First-principles data

| Compound | Symmetry | System | Theory | Result |
|---|---|---|---|---|
| Ag2SnGeSe4 | I222 | - | r2SCAN+rVV10 | net magnetic moment 0.00 μB/atom |
| monoclinic GaAlO3 | C2/m, No. 12 | - | r2SCAN meta-GGA | density 4.89 g/cm³; energy above competing phases 2 meV/atom; cohesive energy 5.69 eV/atom |
| Rb2NaGdF6 | I4/m, No. 87 | - | r2SCAN meta-GGA | volume 17.6 Å³/atom |
| TlP4Cl | P21/m | - | r2SCAN+rVV10 | volume 25.0 Å³/atom |
| Cs2FeAuF6 | Fm-3m, No. 225 | - | r2SCAN meta-GGA | formation energy -2.38 eV/atom |
| pyroxene-type BiGaO3 | - | - | DFT (PBE) | net magnetic moment 0.00 μB/atom |
| Ba2UZrO6 | Fm-3m, No. 225 | - | r2SCAN meta-GGA | largest atomic moment 1.61 μB; magnetisation 0.00 T; lead of parallel spins over the best other order -1 meV per magnetic atom |
| WIrBeB3 | Pmc2_1, No. 26 | - | r2SCAN meta-GGA | theoretical band gap 0.00 eV |
| ScCu4Au | F-43m, No. 216 | - | r2SCAN meta-GGA | density 10.00 g/cm³; energy above competing phases -26 meV/atom; cohesive energy 4.17 eV/atom; states at Fermi level 0.54 per eV per atom |
| RbMnP | P4/nmm, No. 129 | - | HSE06 hybrid DFT | volume 25.7 Å³/atom |
| LaTiOsO6 | F-43m, No. 216 | - | r2SCAN meta-GGA | density 6.86 g/cm³; cohesive energy 6.33 eV/atom; states at Fermi level 0.101 per eV per atom |
| DyAuSn | F-43m | - | r2SCAN meta-GGA | bulk modulus 92 GPa |
| Na2FeO3 | C2, No. 5 | double counting: following, kelvin: 600 | PBEsol+DMFT at 600 K, paramagnetic | paramagnet's gap by DMFT 1.3 eV; paramagnet's largest lasting local moment along one axis by DMFT 4.6 μB; largest instantaneous local moment along one axis by DMFT 4.65 μB |
| Eu2TeF2 | I4/mmm | - | r2SCAN meta-GGA | largest atomic moment 6.75 μB; magnetisation 1.47 T; lead of parallel spins over the best other order 0.0 meV per magnetic atom |
| Mn3Co6Ge2As | P-3m1, No. 164 | - | r2SCAN meta-GGA | volume 11.6 Å³/atom |
| KAg2InSb2 | P2_1/m, No. 11 | - | DFT (PBE) | formation energy -0.14 eV/atom |